Computed values

According to HSE06, Tl2ThSnS4 (#10) has a density of 6.513 g/cm³, a mean distance to the nearest neighbour of 2.916 Å, a lattice constant a of 7.294 Å, a lattice constant b of 4.195 Å, a lattice constant c of 7.766 Å and a β of the conventional cell of 107.7 °.

At the r2SCAN level, Fe4AlGa3Ge4 (#107) shows a density of 7.347 g/cm³, a mean distance to the nearest neighbour of 2.444 Å, a lattice constant a of 5.590 Å, a lattice constant c of 10.85 Å, a mean distance from Al to its 10 nearest neighbours of 2.643 Å and a mean distance from Ga to its 10 nearest neighbours of 2.659 Å.

At the HSE06 level, Ca2STe (P4/mmm) shows a density of 3.539 g/cm³, a mean distance to the nearest neighbour of 3.041 Å, a lattice constant a of 4.301 Å, a lattice constant c of 6.083 Å and a mean distance from the Ca site to its 6 nearest neighbours of 3.041 Å.

According to HSE06, LiAgIn2Se2S2 (#5) has a density of 4.616 g/cm³, a mean distance to the nearest neighbour of 2.508 Å, a lattice constant a of 8.401 Å, a lattice constant b of 11.53 Å, a lattice constant c of 5.880 Å and a β of the conventional cell of 134.3 °.

At the r2SCAN level, NiPdIn2 (P4/mmm) shows a density of 9.964 g/cm³, a mean distance to the nearest neighbour of 2.775 Å, a mean distance from Pd to its 8 nearest neighbours of 2.775 Å and a mean distance from Ni to its 8 nearest neighbours of 2.775 Å.

According to r2SCAN, CdAlPSe (#160) has a density of 4.323 g/cm³, a mean distance to the nearest neighbour of 2.441 Å, a lattice constant a of 4.019 Å, a lattice constant c of 20.55 Å and a mean distance from the Al site to its 4 nearest neighbours of 2.415 Å.

When NbB2 (P6/mmm) is measured, the density is 6.8 g/cm³ (hexagonal, 298 K) and a = 3.089, c = 3.3 Å (ε, AlB2 type). According to r2SCAN, AlB2-type NbB2 (#191) has a density of 6.867 g/cm³, a mean distance to the nearest neighbour of 2.008 Å, a lattice constant a of 3.103 Å, a lattice constant c of 3.322 Å and a mean distance from Nb to its 12 nearest neighbours of 2.443 Å.

At the r2SCAN level, LaTi2GaC (P4/mmm) shows a density of 5.506 g/cm³, a mean distance to the nearest neighbour of 2.419 Å, a lattice constant a of 4.326 Å, a lattice constant c of 5.098 Å and a mean distance from the Ga site to its 12 nearest neighbours of 3.248 Å.

According to r2SCAN, LiAgPbSnS2Se2 (#1) has a density of 5.441 g/cm³, a mean distance to the nearest neighbour of 2.519 Å, a lattice constant a of 6.419 Å, a lattice constant b of 6.445 Å, a lattice constant c of 6.476 Å and a mean distance from Li to its 4 nearest neighbours of 2.538 Å.

At the r2SCAN level, GeAl2ZrO6 (#164) shows a density of 4.589 g/cm³, a mean distance to the nearest neighbour of 1.909 Å, a lattice constant a of 3.383 Å, a lattice constant c of 11.46 Å and a mean distance from the Ge site to its 6 nearest neighbours of 2.328 Å.

At the r2SCAN level, PdAu3 (I4/mmm) shows a density of 17.21 g/cm³, a mean distance to the nearest neighbour of 2.859 Å, a lattice constant a of 4.119 Å, a lattice constant c of 7.930 Å and a shortest distance from Au to another atom of 2.859 Å.

At the PBEsol level, EuMg2Au (#63) shows a density of 6.934 g/cm³, a mean distance to the nearest neighbour of 2.885 Å, a lattice constant a of 4.346 Å, a lattice constant b of 10.61 Å, a lattice constant c of 8.262 Å and a mean distance from the Eu site to its 13 nearest neighbours of 3.394 Å.

At the r2SCAN level, Zr2Ni2GeSi (#99) shows a density of 7.182 g/cm³, a mean distance to the nearest neighbour of 2.512 Å, a lattice constant a of 3.803 Å, a lattice constant c of 6.402 Å and a mean distance from the Zr site to its 13 nearest neighbours of 3.009 Å.

At the r2SCAN level, Ba2CaLaSb2 (#115) shows a density of 5.007 g/cm³, a mean distance to the nearest neighbour of 3.477 Å, a lattice constant a of 4.968 Å, a lattice constant c of 9.368 Å and a mean distance from the La site to its 8 nearest neighbours of 3.452 Å.

At the PBEsol level, CuIn5 (P4/mmm) shows a density of 7.832 g/cm³, a mean distance to the nearest neighbour of 2.987 Å, a lattice constant a of 3.170 Å, a lattice constant c of 13.45 Å and a mean distance from the Cu site to its 12 nearest neighbours of 2.925 Å.

At the r2SCAN level, AgCu2AlS4 (#121) shows a density of 4.222 g/cm³, a mean distance to the nearest neighbour of 2.291 Å and a lattice constant a of 5.434 Å.

At the r2SCAN level, ZnCd3STe3 (R3m) shows a density of 5.481 g/cm³, a mean distance to the nearest neighbour of 2.660 Å, a lattice constant a of 4.434 Å, a lattice constant c of 43.64 Å and a mean distance from the Zn site to its 4 nearest neighbours of 2.678 Å.

At the r2SCAN level, InGa3Sb3As (#8) shows a density of 5.505 g/cm³, a mean distance to the nearest neighbour of 2.590 Å, a lattice constant a of 14.41 Å, a lattice constant b of 4.328 Å, a lattice constant c of 7.505 Å and a β of the conventional cell of 99.97 °.

According to r2SCAN, AgIrS2 (#160) has a density of 8.574 g/cm³, a mean distance to the nearest neighbour of 2.501 Å, a lattice constant a of 3.566 Å, a lattice constant c of 19.22 Å and a mean distance from the Ag site to its 16 nearest neighbours of 3.329 Å.

When TiS2 (P-3m1) is measured, the density is 3.22 g/cm³ (293 K). According to r2SCAN, TiS2 (#205) has a density of 3.443 g/cm³, a mean distance to the nearest neighbour of 2.459 Å, a lattice constant a of 6.000 Å and a mean distance from the Ti site to its 6 nearest neighbours of 2.459 Å.

At the r2SCAN level, Hf4GaP (I422) shows a density of 12.16 g/cm³, a mean distance to the nearest neighbour of 2.729 Å, a lattice constant a of 6.531 Å, a lattice constant c of 5.216 Å and a mean distance from the Ga site to its 10 nearest neighbours of 2.753 Å.

At the r2SCAN level, SiSn (R-3m) shows a density of 4.511 g/cm³, a mean distance to the nearest neighbour of 2.549 Å, a lattice constant a of 4.213 Å, a lattice constant c of 42.19 Å and a mean distance from the Sn site to its 4 nearest neighbours of 2.715 Å.

According to r2SCAN, IrRu7 (#225) has a density of 13.71 g/cm³, a mean distance to the nearest neighbour of 2.681 Å, a lattice constant a of 7.582 Å and a mean distance from the Ru site to its 12 nearest neighbours of 2.681 Å.

According to r2SCAN, ZrNiCdAl (#187) has a density of 6.976 g/cm³, a mean distance to the nearest neighbour of 2.648 Å, a lattice constant a of 4.335 Å, a lattice constant c of 8.464 Å and a mean distance from the Cd site to its 11 nearest neighbours of 2.828 Å.